Simulation summary

## interstitial carbon near the interface between amorphous Al₂O₃ and the underlying amorphous InGaZn₄O₇, 5.7 Å into the amorphous InGaZn4O7 from interface 2, bonded to 3 O at charge +4, bonded to 1 In + 2 O at charge +2, Fermi level at the VBM of amorphous InGaZn4O7, against graphite
r2SCAN results
remark: one site in one model; includes a wider rearrangement of the stack; not converged with the cell's size; its depth differs with its charge; not checked against measurements
E_f (q = +3): -0.44 eV

## HCO adsorbed on (10-15)-oriented Ru precovered with ethylbenzene at 1.8 × 10¹⁴ molecules/cm², 1.69 nm² cell, PhEt: ethylbenzene
rev-vdW-DF2 results
remark: this method missed its lab check on clean surfaces
reaction energy to form it from the gases CH₄, H₂O and H₂: 0.83 eV

## near-interface V_Ga, fully strained (pseudomorphic) Al₀.₂₅Ga₀.₇₅N on GaN(0001), 4.2 Å into the GaN from interface 2, the N face, (000-1), of GaN against Al0.25Ga0.75N, at a site bonded to 4 N, Fermi level at the VBM of GaN, against α-Ga
r2SCAN results
remark: one site in one model; the defect moves or rebonds away from this site; not checked against measurements
E_f (q = +4): 7.50 eV
E_f (q = +2): 7.44 eV

## Ni(CH3CH(CH3)NC(CH3)NC(CH3)CH3)(iPr-amd) adsorbed on Al-terminated NiAl(100), iPr-amd: N,N'-diisopropylacetamidinate
rev-vdW-DF2 results
remark: this method missed its lab check
formation energy referenced to solid Ni and gas-phase CH₄, NH₃ and H₂: 9.68 eV

## interstitial O near the SiO₂/Si₀.₅Ge₀.₅(001) interface, with the Si₀.₅Ge₀.₅ strained to Si, 0.9 Å into the Si0.5Ge0.5 from interface 2, bonded to 1 Ge + 1 Si at charge 0, bonded to 2 Si at charge -2, Fermi level at the VBM of Si0.5Ge0.5, against O2 molecules
r2SCAN results
remark: one site in one model; not checked against measurements
E_f (q = 0): -3.34 eV

## interstitial hydrogen near the interface between amorphous La₂O₃ and the underlying amorphous HfO₂, in a-HfO₂ 2.6 Å from interface 1, bound to 1 O at charge +1, to 1 Hf + 2 La at charge -1, Fermi energy at the a-La₂O₃ valence-band edge, against the isolated H₂ molecule
r2SCAN results
remark: one site in one model; the H stays a proton, with its electrons on the stack's own atoms; a charge may be bound only by the small cell; not checked against measurements
E_f (q = 0): 1.76 eV

## In substituting for Al close to the interface between amorphous Al₂O₃ and bixbyite In₂O₃(001), 0.9 Å into the amorphous Al2O3 from interface 1, at a site bonded to 4 O, Fermi level at the VBM of bixbyite In2O3, against tetragonal In and fcc Al
HISS results
remark: one site in one model; a hybrid's energy for a metal is a doubtful reference; not checked against measurements
E_f (q = 0): 4.68 eV

## SiH3 adsorbed on Ir(211) precovered with 12.8 F per nm², 1.09 nm² cell
r2SCAN+rVV10//rev-vdW-DF2 results
remark: the same calculation in rev-vdW-DF2 missed its lab check on clean surfaces; the layer rearranges into a higher form than its reference, and a lower one may exist; a pose with a barely broken bond is lower; an adsorbed state may be short-lived
ΔE_f [SiH₄(g)/H₂(g) reference]: -1.75 eV

## CH₂C(CH)CH₂ on Hf/N-terminated HfN(100)
r2SCAN+rVV10//rev-vdW-DF2 results
remark: the same calculation in rev-vdW-DF2 missed its lab check
ΔE_f [CH₄(g)/H₂(g) reference]: 3.52 eV

## O interstitial defect in the vicinity of the monoclinic HfO₂(001)/a-SiO₂ interface, 2.3 Å into the monoclinic HfO2 from interface 2, bonded to 3 Hf at charge 0, bonded to 3 Hf at charge -2, Fermi level at the VBM of monoclinic HfO2, against O2 molecules
HISS results
remark: one site in one model; the defect moves or rebonds away from this site; its depth differs with its charge; not checked against measurements
E_f (q = -2): 6.39 eV

## OH* on I-precovered Mo(321), 6.3 I nm⁻², supercell area of 1.11 nm²
RPBE//rev-vdW-DF2 results
remark: the same calculation in rev-vdW-DF2 missed its lab check on clean surfaces
ΔE_f [H₂O(g)/H₂(g) reference]: -0.68 eV
weakening of adsorption relative to the clean surface (positive if weaker): 0.77 eV

## CHNC(CH₃)NC on Al/Ru-terminated RuAl(110)
r2SCAN+rVV10//rev-vdW-DF2 results
remark: the same calculation in rev-vdW-DF2 missed its lab check; the slab's lower magnetic state isn't used
reaction energy to form it from the gases CH₄, NH₃ and H₂: 4.69 eV